First-principles data

Formula; Case; Method; Remark; Energy of the overall reaction per atom removed [eV]
α-Al2O3(0001) slab with a fluorinated surface holding 15.3 F per nm²; reaction Al* + 3 F* + 2 H2O(g) → Al vacancy + AlF(OH)2(g) + 2 HF(g) at a top Al atom (originally bonded to 3 O and 3 F), A = 1.37 nm² per surface cell; HSE06-D3(BJ)//r2SCAN+rVV10; r2SCAN+rVV10 missed its lab check on which materials etch; 5.49
5-coordinate surface site on α-AlF3(01-12); reaction Al* + 3 F* + HNMe2(g) → Al vacancy + AlF2(NMe2)(g) + HF(g) at a top Al atom (originally bonded to 5 F), A = 1.92 nm² per surface cell; ωB97M-V//r2SCAN+rVV10; r2SCAN+rVV10 missed its lab check on which materials etch; 6.33